formula & symmetry & functional & bulk modulus B$_0$ [GPa] \\
\hline
Ni$_6$Fe$_3$S$_8$ & R$\bar{3}$m & DFT-r2SCAN & 87 \\
Sn2SeS & Pmn21 & DFT-r2SCAN & 24 \\
CaLa$_2$C$_6$ & P2$_1$/c & DFT-r2SCAN & 86 \\
LiNi$_2$H$_4$ & Cmcm & DFT-r2SCAN & 103 \\
Ta$_3$W$_4$GeSi$_{13}$ & I4mm & r²SCAN+rVV10 & 216 \\
HfMoO4 & C2/m & r²SCAN+U & 230 \\
Ba$_3$NiO$_4$ & Pmmm & r²SCAN+U & 92 \\
Zr$_2$S & P6$_3$/mmc & DFT-r2SCAN & 125 \\